First-principles data

Calculations on CoB(210) deposited on BiI3(01-12) with r2SCAN+rVV10 yield a shortest film–substrate distance of 2.52 angstrom and an interface dipole barrier of 0.26 eV.

With r2SCAN+rVV10 with HSE06 band edges, we obtain for the tetragonal ZrO2(101)/Bi2GeTe4(0001) heterointerface a hole barrier from ZrO2 into Bi2GeTe4 of -2.79 eV.

With r2SCAN+rVV10 with HSE06 band edges, we obtain for LaBi(100)/AlF3(10-14) (remark: this method failed a lab check: a barrier's change between two metals on one substrate) an n-type Schottky barrier of 2.24 eV and a p-type Schottky barrier of 8.51 eV.

Calculations on Ta(110)/cubic CdSe(110) with r2SCAN+rVV10 with HSE06 band edges (remark: this method failed a lab check: a barrier's change between two metals on one substrate) yield an n-type Schottky barrier of -0.15 eV and a p-type Schottky barrier of 1.54 eV.